Computed values

Ga2LuGe2 [I4/mmm], on the lattice of LaGa2Ge2 | DFT-PBEsol | (ρλ)_c: 22.54 10⁻¹⁶ Ω m²